PbSnSSe (R3m), +1.6% uniaxial strain along [1-100], other dimensions held; r2SCAN meta-GGA (remark: doubtful: the cells may differ in a second way, such as a distortion that only some of them made, so their differences needn't come from the stated change; without LO-TO splitting); highest zone-center phonon 229 cm⁻¹
CaS2 (C2/c, no. 15); HSE06 hybrid DFT (remark: without LO-TO splitting); highest zone-center phonon 481 cm⁻¹
MgRhZr2 (P4mm, no. 99); HISS (remark: without LO-TO splitting); highest zone-center phonon 291 cm⁻¹
L10 AlTi; HISS (remark: without LO-TO splitting); highest zone-center phonon 307 cm⁻¹
Ca4I2STe (P2/m, no. 10), using the Ba4TeSI2 cell parameters; PET-OMat-S (machine-learned potential) (remark: without LO-TO splitting); highest zone-center phonon 175 cm⁻¹
Pb2S3Sn2Te (Amm2, no. 38); DFT-LDA (remark: without LO-TO splitting); highest zone-center phonon 256 cm⁻¹
awaruite (FeNi3); EAM (force field) (remark: without LO-TO splitting); highest zone-center phonon 311 cm⁻¹
Ti3SeS (Cmcm); DFT (PBEsol) (remark: without LO-TO splitting); highest zone-center phonon 365 cm⁻¹
CaCd2Se4Zn (R3m, no. 160); r2SCAN meta-GGA (remark: without LO-TO splitting); highest zone-center phonon 257 cm⁻¹
Lu2O2Sb (I4/mmm, no. 139); HSE06 hybrid DFT (remark: without LO-TO splitting); highest zone-center phonon 577 cm⁻¹
BCdMg2N3 (P63/mmc, no. 194); SevenNet-0 (machine-learned potential) (remark: without LO-TO splitting); highest zone-center phonon 1831 cm⁻¹
AgF6Sn (P-1, no. 2), +3% equibiaxial strain in (001), other strain components zero; PET-OMAD-S (machine-learned potential) (remark: without LO-TO splitting); highest zone-center phonon 578 cm⁻¹
HfTaInAl (P4mm); HSEsol (remark: without LO-TO splitting); highest zone-center phonon 331 cm⁻¹
HfInZr (P4/nmm, no. 129), -3.6% equibiaxial strain in (110), other strain components zero; DFT (PBEsol) (remark: without LO-TO splitting); highest zone-center phonon 225 cm⁻¹
ZrCoBi (F-43m), +2% uniaxial strain along [110]; DFT (PBEsol) (remark: without LO-TO splitting); highest zone-center phonon 224 cm⁻¹
MoTa2W3 (P2/m, no. 10); MACE-MPA-0 (machine-learned potential) (remark: without LO-TO splitting); highest zone-center phonon 219 cm⁻¹